Simulation summary

At the r²SCAN+U level, Rb2NiPt2O6 (C2/m, #12) shows an electron density of states mass of 2.5 m_e, an effective density of conduction states at 300 K of 9.9e+19 per cm³, a distance to the next conduction band of its spin of 0.44 eV, a distance to the conduction bottom of the other spin of 0.04 eV, a hole mass of 5.6 m_e and a hole density of states mass of 10 m_e. According to r²SCAN, CuAuSe3S (P2_1/m, #11) has an electron density of states mass of 0.79 m_e, an effective density of conduction states at 300 K of 1.8e+19 per cm³, a distance to the next conduction band of 0.78 eV, a hole mass of 0.53 m_e, a hole density of states mass of 0.72 m_e and an effective density of valence states at 300 K of 1.5e+19 per cm³. According to r²SCAN+rVV10, Mg2Al2Se4S (P-3m1, #164) has an electron density of states mass of 0.49 m_e, an effective density of conduction states at 300 K of 8.6e+18 per cm³, a distance to the next conduction band of 0.08 eV, a hole mass of 1.6 m_e, a hole density of states mass of 3.4 m_e and an effective density of valence states at 300 K of 1.5e+20 per cm³. According to r²SCAN+rVV10, Sr8As5Cl (I-4, #82) has an electron density of states mass of 0.34 m_e, an effective density of conduction states at 300 K of 5e+18 per cm³, a distance to the next conduction band of 0.30 eV, a hole mass of 0.84 m_e, a hole density of states mass of 1.4 m_e and an effective density of valence states at 300 K of 4e+19 per cm³.